Calculated properties

Formula	Symmetry	System	Method	Remark	Result
tetragonal Ta-Cr compound Ta₅Cr₃	P4/mmm	on the lattice of Ta5Mo3	rVV10	-	calculated E_gap 0.00 eV
InGaS3	P61	-4.5% uniaxial strain along [0001], other dimensions held	GGA-PBEsol	-	me* 0.21 m₀
monoclinic Ga₄AlBP₄Sb₂	Cm	on the lattice of Ga4AlBAs4Sb2	r2SCAN+SOC	-	directionally averaged hole effective mass (harmonic mean) 0.150 m₀
LiCoSi2O6	R3	-	GW (G₀W₀@HSE06)	-	calculated E_gap 5.73 eV
CF-type CaAl₂O₄	-	at 8 GPa	HSE06	-	calculated E_gap 6.80 eV
orthorhombic ZnInPO	Pmc2₁	-0.75% uniaxial strain along [100]	GGA-PBEsol	-	density of states N(E) averaged over approximately EF ± 0.2 eV 0.086 states/eV per atom; E(ε) − E(0) 0.301 meV atom⁻¹; uniaxial tensile stress (negative in compression) -0.679 GPa
TiHf2VO8	C222	+2% biaxial strain in the (100) plane, other dimensions held	GGA-PBEsol	-	net magnetic moment μ 0.08 μ_B/atom
tetragonal zinc indium sulfide (Zn₅In₂S₈)	I-4m2	-	PET-OMat-S+D3(BJ) (machine-learned potential)	without LO-TO splitting	highest Γ-point phonon frequency 339 cm^-1
RhNi2Cu2Al5	P4mm	-1% biaxial strain in the (001) plane	GGA-PBEsol	-	V/N 12.4 Å^3/atom
4Hc-TaSe2	P63mc	+1% biaxial strain in the (0001) plane, other dimensions held	r2SCAN+D3(BJ)	-	mean distance to the closest neighbouring atom 2.602 Å; d_min(Ta–first shell) 2.600 Å; d_max from Ta to its first coordination shell 2.605 Å
Ta11Mo	Cmmm	-	MACE-MPA-0 (machine-learned potential)	without LO-TO splitting	highest Γ-point phonon frequency 170 cm^-1
monoclinic cadmium aluminum oxide (CdAl₂O₄)	P2₁/m	-	HSEsol	-	calculated E_gap 4.18 eV